DFT results

We ran GGA-PBEsol on Sc3Hf9Al22Ga2 (space group P1) (middle pair) and found that its density of states within about 0.4 eV of the Fermi level is 0.367 states/eV per atom.
We ran LDA on VMnFeCo intermetallic (space group F-43m) (remark: doubtful) and found that its density of states within about 0.4 eV of the Fermi level is 0.963 states/eV per atom, its spin polarisation near the Fermi level is -29.43 % and its largest spin moment on one atom is 2.189 μB.
We ran GGA-PBEsol on gallium replacing germanium in tantalum manganese germanide (TaMn2Ge) (space group P4/mmm) (12.5% Ga doping) and found that its density of states within about 0.4 eV of the Fermi level is 0.796 states/eV per atom, its spin polarisation near the Fermi level is -52.09 %, its net spin moment of the cell is 8.608 μB and its largest spin moment on one atom is 0.642 μB.
We ran HSE06 on niobium replacing zirconium in zirconium ruthenium platinum silicide (Zr2RuPt3Si4) (space group P-4m2) (substitution level 1/8) and found that its density of states within about 0.4 eV of the Fermi level is 0.226 states/eV per atom.
When tin replacing zirconium in zirconium silver sulfide (Zr3Ag3S8) (space group R-3m) (substitution level 1/6) is calculated with GGA-PBEsol, the density of states within about 0.4 eV of the Fermi level is 0.252 states/eV per atom.
We ran HSE06 on lead replacing copper in copper oxide (CuO) (space group P4_2/mmc) (25% Pb doping) and found that its density of states within about 0.4 eV of the Fermi level is 0.247 states/eV per atom.
When zinc replacing aluminum (next to 6 Ni) in Pt2Ni2Cu2Al9 intermetallic (space group P-3m1) (substitution level 1/27) is calculated with r²SCAN, the density of states within about 0.4 eV of the Fermi level is 0.206 states/eV per atom.
We ran r²SCAN on a neutral Sn vacancy in MnSnSe4 (space group C2/m) (36-atom cell) and found that its density of states within about 0.4 eV of the Fermi level is 0.320 states/eV per atom, its spin polarisation near the Fermi level is 27.92 %, its net spin moment of the cell is 14.36 μB and its largest spin moment on one atom is 3.448 μB.
When Ti3Ru8Al5 intermetallic (space group I4mm) is calculated with GGA-PBEsol, the density of states within about 0.4 eV of the Fermi level is 0.682 states/eV per atom.
We ran HSE06 on oxygen replacing sulfur in calcium bismuth sulfide (Ca2BiS) (space group R-3m) (substitution level 1/7) and found that its density of states within about 0.4 eV of the Fermi level is 0.162 states/eV per atom.
We ran SG4 on SrCo2GeP (space group I4mm) and found that its density of states within about 0.4 eV of the Fermi level is 0.629 states/eV per atom.
We ran r²SCAN on lanthanum gallium telluride (La2GaTe) (space group Cmcm) and found that its density of states within about 0.4 eV of the Fermi level is 0.707 states/eV per atom.
We ran vdW-DF2 on hafnium ruthenium cobalt boride (HfRuCo2B) (space group P2/m) and found that its density of states within about 0.4 eV of the Fermi level is 0.502 states/eV per atom, its spin polarisation near the Fermi level is -25.12 % and its largest spin moment on one atom is 0.480 μB.
We ran GGA-PBEsol on Sr substituting for La in La2Ru3Ni (space group R-3m) (1 in 8) and found that its density of states within about 0.4 eV of the Fermi level is 0.967 states/eV per atom.
When a neutral titanium-site vacancy (site 2 of 3) in titanium sulfide (Ti2S3) (space group P-31c) (40 atoms/cell) is calculated with HSE06, the density of states within about 0.4 eV of the Fermi level is 0.361 states/eV per atom.
We ran HSE12s on manganese replacing chromium in CrPt2Pd intermetallic (space group P4/mmm) (substitution level 1/8) and found that its density of states within about 0.4 eV of the Fermi level is 0.575 states/eV per atom, its spin polarisation near the Fermi level is 33.90 % and its largest spin moment on one atom is 4.558 μB.
We ran GGA-PBEsol on manganese palladium telluride (MnPdTe) (space group R3m) and found that its density of states within about 0.4 eV of the Fermi level is 0.308 states/eV per atom and its largest spin moment on one atom is 4.179 μB.
When molybdenum replacing titanium in Ti2AlSn intermetallic (space group P4/mmm) (substitution level 1/16) is calculated with r2SCAN+D3(BJ), the density of states within about 0.4 eV of the Fermi level is 0.643 states/eV per atom.
When a neutral platinum-site vacancy in PtPd3Ga4 intermetallic (space group R3) (32 atoms/cell) is calculated with r²SCAN, the density of states within about 0.4 eV of the Fermi level is 0.278 states/eV per atom.
We ran r2SCAN+SOC on a neutral platinum self-interstitial in strontium platinum zinc antimonide (SrPt4ZnSb) (space group P-1) (42 atoms/cell) and found that its density of states within about 0.4 eV of the Fermi level is 0.320 states/eV per atom.
We ran r2SCAN+rVV10 on Fe substituting for Mo (site 2 of 4) in W3Mo5 (space group P4mm) (1 in 20) and found that its density of states within about 0.4 eV of the Fermi level is 0.522 states/eV per atom, its spin polarisation near the Fermi level is 2.09 %, its net spin moment of the cell is 3.113 μB and its largest spin moment on one atom is 2.891 μB.
When Re substituting for Mo (8-fold site) in Mo5Ge3C (space group P63/mcm) (1 in 20) is calculated with HISS, the density of states within about 0.4 eV of the Fermi level is 0.473 states/eV per atom.
When strontium replacing sodium in elpasolite Cs2NaYbCl6 (substitution level 1/4) is calculated with GGA-PBEsol (remark: doubtful), the density of states within about 0.4 eV of the Fermi level is 1.873 states/eV per atom.
We ran HSE06 on neutral platinum on the hafnium site in HfPt5Al intermetallic (space group P4/mmm) (28 atoms/cell) and found that its density of states within about 0.4 eV of the Fermi level is 0.371 states/eV per atom.